formula	system	functional	remark	result
β-Si3N4(0001) with 6.0 F and 6.0 NH per nm²	etch step (*N)SiF3 + *Si-F → *N-*Si + SiF4(g), where the two that stay were already bonded before the step (SiF4 leaving, with a neighbour's F; once the site has reacted with 2 HF), 1.50 nm² cell	rev-vdW-DF2//r²SCAN+rVV10	r2SCAN+rVV10 missed its lab check on desorption; the product is barely a minimum	energy to desorb the gaseous product 0.33 eV
amorphous HfO2 surface bearing 6.7 OH groups per nm²	reaction O-H* + O-Hf(C5H5)(NMe2)2* → (O)2Hf(C5H5)(NMe2)* + HNMe2 (later ligand exchange; following O-H* + HfCp(NMe2)3 → O-Hf(C5H5)(NMe2)2* + HNMe2; the grafted Hf is bonded to one O and one OH of the surface), A = 1.19 nm² per surface cell	ωB97M-V//r²SCAN+rVV10	not checked against measurements; includes a rearrangement after desorption; one patch of a glass that a learned potential made	desorption energy of the volatile product -0.27 eV
α-cristobalite SiO2(101) terminated by 4.9 non-geminal single silanol groups per nm²	reaction O-SiMe3* + Sn(NMe2)4 → O-Sn(NMe2)3* + SiMe3(NMe2) (inhibitor's displacement; following O-H* + SiMe3(NMe2) → O-SiMe3* + HNMe2; the grafted Si is bonded to one O of the surface), A = 1.63 nm² per surface cell	r²SCAN+rVV10	not checked against measurements; includes a rearrangement after desorption	desorption energy of the volatile product -0.14 eV
Si(001)-(2×1)-Cl surface	reaction Ge2H6(g) + Cl* → GeH3* + GeH3Cl(g) (exchange with a surface group; the two bonds swap partners) at a surface Si atom, A = 2.36 nm² per surface cell	ωB97M-V//r²SCAN+rVV10	not checked against measurements; includes a rearrangement after desorption; other bonds change too; the product isn't quite the equation's	desorption energy of the volatile product 0.04 eV